| Crystal | Symmetry | Theory | Result |
|---|---|---|---|
| monoclinic AuFeO3 | Cm, No. 8 | DFT (r2SCAN) | theoretical lowest unoccupied minus highest occupied band energy on the Brillouin-zone sampling grid (can exceed the band gap, 0 if smaller than 0.1 eV) 0.00 eV |
| tetragonal MnFePd3Ni3 | P-4m2, No. 115 | DFT (PBEsol) | mean atomic volume 12.5 A^3/atom |